First-principles data

When an O atom (bonded to 1 In, 1 Ga and 1 Zn; 3.92 Å from the defect) at an O vacancy holding two H (charge 0; as two H on metals; the missing O was bonded to 1 Ga and 2 Zn; nearest metals Zn at 1.5 Å, Zn at 2.7 Å, Zn at 2.8 Å, Zn at 3.5 Å and Ga at 3.5 Å) in amorphous form of InGaZnO₄ is calculated with LAK on r2SCAN geometries (remark: such values missed their lab check; a learned potential made the glass; the structure isn't a minimum in HSE06; includes a lasting rearrangement of the glass), the C_Q(¹⁷O) is 4.82 MHz.
When an O atom (bonded to 3 In and 1 Zn; 2.83 Å from the defect) at interstitial H (charge +1; as a hydroxyl; nearest metals Zn at 2.3 Å, Zn at 2.6 Å, In at 2.6 Å, In at 2.6 Å and Ga at 2.8 Å) in amorphous 5:1:3 indium-gallium-zinc oxide is calculated with LAK on r2SCAN geometries (remark: such values missed their lab check; a learned potential made the glass), the C_Q(¹⁷O) is -1.57 MHz.
We ran LAK on r2SCAN geometries on an O atom (neighbours Zn at 2.02 Å (which has 5 O), In at 2.12 Å (5 O), In at 2.19 Å (6 O), In at 2.23 Å (6 O); 2.54 Å from the defect) at an O vacancy (charge 0; the missing O was bonded to 4 In; nearest metals In at 1.7 Å, In at 2.3 Å, In at 2.6 Å, In at 2.7 Å and Ga at 3.4 Å) in amorphous 10:1:1 indium-gallium-zinc oxide (remark: such values missed their lab check; a learned potential made the glass; it may ionize in a larger cell) and found that its C_Q(¹⁷O) is -1.19 MHz and its electric-field-gradient (EFG) asymmetry η is 0.56.
We ran r2SCAN with semicore states on an O atom (bonded to 3 In and 1 Zn at 2.02 to 2.23 Å) in amorphous In-Ga-Zn oxide (In:Ga:Zn = 2:1:2) (defect-free, quenched sample 2) (remark: such values missed their lab check; a learned potential made the glass) and found that its C_Q(¹⁷O) is -1.84 MHz.